Crystal; Space group; System; Method; Bader charge on Mg for defect charge state q = -1 [e]
rhombohedral Bi2Te3; No. 166; Mg substituting for Bi (MgBi); r²SCAN+rVV10; 1.61